{"compound": "Rb3MnH5", "space_group": "I4/mcm", "system": "(110) surface, ending in Rb over 2 H, from the bulk band edges", "method": "r2SCAN", "ionization potential [eV]": 3.44}
{"compound": "beta-BaB2O4(11-20)", "system": "top layer O, then O and 2 Ba, from the bulk band edges", "method": "r2SCAN", "ionization potential [eV]": 5.75}
{"compound": "PbC2O4·2H2O(011)", "space_group": "Pnma, #62", "system": "top layer H (out of OH), then O (out of OH) and H, from the bulk band edges", "method": "HSE06", "ionization potential [eV]": 6.53}
{"compound": "ZnSe2O5(11-1)", "space_group": "C2/c, #15", "system": "top layer O, then Se, from the bulk band edges", "method": "r2SCAN", "ionization potential [eV]": 6.41}
{"compound": "Sr6YGa(BO3)6", "space_group": "R-3", "system": "(3-2-12) surface, ending in O over O and 2 O, from the bulk band edges", "method": "r2SCAN", "ionization potential [eV]": 6.29}
{"compound": "MgSnAsP(110)", "space_group": "Cc, #9", "system": "top layer half a plane of As, then Mg, from the bulk band edges", "method": "r2SCAN+rVV10", "ionization potential [eV]": 4.96}
{"compound": "Ca2SnSe3(10-11)", "space_group": "P-3m1, #164", "system": "top layer half a plane of Sn, then Se, from the bulk band edges", "method": "r2SCAN+rVV10", "ionization potential [eV]": 4.15}
{"compound": "NaAu(CN3S2)2·3H2O(001)", "space_group": "P-1, #2", "system": "top layer H, then O, from the bulk band edges", "method": "HSE06", "ionization potential [eV]": 5.27}
{"compound": "Cs2PtCl4(100)", "space_group": "P4/mmm, #123", "system": "top layer half a plane of Cs, then 2 Cl, from the bulk band edges", "method": "r2SCAN+rVV10", "ionization potential [eV]": 4.36}
{"compound": "PrY3S6(30-1)", "space_group": "P2_1/m, #11", "system": "top layer S, then 2 S, from the bulk band edges", "method": "r2SCAN", "remark": "4f levels left out", "ionization potential [eV]": 6.31}
{"compound": "CH3NH3AsO2·H2O(001)", "space_group": "P2_1, #4", "system": "top layer H (out of 3 H), then O, from the bulk band edges", "method": "HSE06", "ionization potential [eV]": 5.93}
{"compound": "Be2SnSiP4", "space_group": "I-4", "system": "(101) surface, ending in Be over P and Sn, from the bulk band edges", "method": "HSE06", "ionization potential [eV]": 5.58}
{"compound": "CuNiFe4O8", "space_group": "C2/m", "system": "(100) surface, ending in half a plane of Fe2O2 over O, from the bulk band edges", "method": "r2SCAN+U", "ionization potential [eV]": 7.20}
{"compound": "chalcopyrite AgGaSe2(102)", "system": "top layer Se, then Ag2Ga2Se2, from the bulk band edges", "method": "HSE06", "ionization potential [eV]": 6.02}
{"compound": "CaP4(10-2)", "space_group": "P2_1/c, #14", "system": "top layer P, then P and Ca, from the bulk band edges", "method": "r2SCAN", "ionization potential [eV]": 4.23}
{"compound": "Ca3AsN(100)", "space_group": "Pm-3m, #221", "system": "top layer half a plane of Ca2N, then CaAs, from the bulk band edges", "method": "r2SCAN", "ionization potential [eV]": 2.23}
{"compound": "K2CdPb(100)", "space_group": "Cmcm, #63", "system": "top layer K, then CdPb, from the bulk band edges", "method": "HSE06", "ionization potential [eV]": 2.10}
{"compound": "NaLi3BaB6O12(0001)", "space_group": "R-3, #148", "system": "top layer Ba, then 3 O, from the bulk band edges", "method": "HSE06", "ionization potential [eV]": 5.82}
{"compound": "double perovskite Sr2CaTeO6(001)", "system": "top layer 2 O, then CaTe, from the bulk band edges", "method": "r2SCAN", "ionization potential [eV]": 5.94}
{"compound": "RbFeS2(010)", "space_group": "Immm, #71", "system": "top layer S, then Rb2Fe2S2, from the bulk band edges", "method": "HSE06", "ionization potential [eV]": 5.73}
{"compound": "Mg2CdZn2Te5", "space_group": "I-4m2", "system": "(001) surface, ending in half a plane of Cd over Te, from the bulk band edges", "method": "r2SCAN+rVV10", "ionization potential [eV]": 5.33}
{"compound": "BiScWO6(0001)", "space_group": "P-31c, #163", "system": "top layer half a plane of Bi, then 3 O, from the bulk band edges", "method": "r2SCAN", "ionization potential [eV]": 5.03}
{"compound": "KH2PO2(010)", "space_group": "C2/c, #15", "system": "top layer 2 H, then K, from the bulk band edges", "method": "r2SCAN", "ionization potential [eV]": 6.01}
{"compound": "Ru2SeS3(010)", "space_group": "P2_1, #4", "system": "top layer 2 S, then 2 Ru, from the bulk band edges", "method": "HSE06", "ionization potential [eV]": 5.88}
{"compound": "La2Zn2O5(010)", "space_group": "Pnma, #62", "system": "top layer half a plane of O, then Zn, from the bulk band edges", "method": "r2SCAN", "ionization potential [eV]": 4.45}
{"compound": "Ag2ZrTe3", "space_group": "C2/m", "system": "(20-1) surface, ending in Te over Te and Zr, from the bulk band edges", "method": "r2SCAN+rVV10", "ionization potential [eV]": 5.09}
{"compound": "C5H5CoN5O3(100)", "space_group": "P-1, #2", "system": "top layer half a plane of H, then half a plane of N, C, H, C, half a plane of C, H, C, N, O, C, half a plane of N, half a plane of H and N, from the bulk band edges", "method": "r2SCAN+rVV10", "ionization potential [eV]": 5.23}
{"compound": "luzonite-type InGa3P4(210)", "space_group": "P-43m, #215", "system": "top layer P, then 2 Ga, from the bulk band edges", "method": "HSE06", "ionization potential [eV]": 5.39}
{"compound": "MgCd7Te8(110)", "space_group": "F-43m, #216", "system": "top layer Cd4Te4, then MgCd3Te4, from the bulk band edges", "method": "HSE06", "ionization potential [eV]": 5.85}
{"compound": "NaCdSb(101)", "space_group": "Pnma, #62", "system": "top layer NaSb, then Na, from the bulk band edges", "method": "HSE06", "ionization potential [eV]": 3.69}
{"compound": "Ba5Si8O21(100)", "space_group": "C2/c, #15", "system": "top layer O, then Ba, from the bulk band edges", "method": "HSE06", "ionization potential [eV]": 7.26}
{"compound": "VS(11-20)", "space_group": "P6_3/mmc, #194", "system": "top layer S, then V, from the bulk band edges", "method": "r2SCAN", "ionization potential [eV]": 4.92}